First-principles data

Q: What does WC give for WC-type NNb (remark: doubtful: it includes the strain energy of another functional's geometry)?
A: The energy relative to the rock-salt phase is -164.6 meV per atom.